Ga on the As site complexed with an As monovacancy (Ga_As–V_As) in zinc-blende gallium arsenide (charge 0, spin 1/2, about C1 symmetry, nucleus: As with 4 Ga at 2.45 to 2.47 Å, 4.21 Å from the atom with the most spin) was studied in HSE06 (remark: the sign means little, as η is near 1), where its arsenic-75 quadrupolar coupling constant C_Q equals 14.5 MHz and its η equals 0.92.